Calculated properties

Crystal & System & Functional & Remark & C_Q (e²qQ/h) of ¹⁷O [MHz] \\
\hline
amorphous InGaZnO4 & O atom (bonded to 3 In and 1 Zn; 3.44 Å from the defect) at an O vacancy holding one H (charge -1; as H on metal; the missing O was bonded to 1 In, 2 Ga and 1 Zn; nearest metals Ga at 1.8 Å, Ga at 2.1 Å, In at 2.3 Å, Zn at 2.4 Å and In at 3.7 Å) & HSE06 on r²SCAN geometries & such values missed their lab check; a learned potential made the glass; metals trap two of the electrons, and in HSE06 such forms are almost never as stable as charge +1 & 3.15 \\